Formula & Symmetry & Method & V/N [Å^3/atom] \\
\hline
Hf3TiS8 & R-3m, #166 & DFT (r2SCAN) & 22 \\